{"compound": "tarapacaite (K2CrO4)", "system": "neutral Vac_O, Wyckoff position 4c at (0.2, 0.25, 0.43), O-rich limit", "method": "r2SCAN", "defect formation energy without geometry optimisation [eV]": 4.53, "ΔM_tot [μ_B]": 0.0}
{"compound": "hexagonal Laves phase MoBe2", "system": "(0001) facet, Mo termination above Be", "method": "r2SCAN", "workfunction [eV]": 4.1}
{"compound": "monoclinic NaSbS2", "space_group": "C2/c", "system": "Vac_Sb", "method": "HSE06", "remark": "further charges may be stable", "charge-state transition level (1+/3-) referenced to the VBM [eV]": 0.53, "charge-state transition level (1+/3-) under the CBM [eV]": 1.05}
{"compound": "α-Al2O3", "space_group": "R-3c", "system": "Ca on Al's site next to Si on Al's site", "method": "HSE06", "total magnetization for charge state q = 0 [μ_B]": 0}